DFT results

1. Ag2CdP2S6, free-standing 2D crystal: HISS electron affinity 3.4 eV
2. (100) ordered In0.8Ga0.2As surface (#119), 4.2 Å film: hybrid DFT (HSE06) electron affinity 3.7 eV
3. ordered W0.5Mo0.5S1.5Se0.5, neutral S-on-W antisite defect in a sheet, 36-atom cell: hybrid DFT (HSE06) (remark: doubtful) electron affinity 5.0 eV
4. (010) AgGaSTe surface (#9), 4.2 Å film: DFT-PBEsol electron affinity 3.7 eV